At the r2SCAN+rVV10 level, Zr3AlN (001) with a PtCoO2 (11-20) overlayer shows a work of separation of 4.32 J/m², a shortest distance across of 2.08 Å and a contact potential of 1.30 eV. According to r2SCAN+rVV10, Fm-3m Mg2Sn(110) on C2/c BiVO4(11-1) has a work of separation of 1.41 J/m², a shortest distance across of 1.95 Å and an interface dipole of 0.483 eV.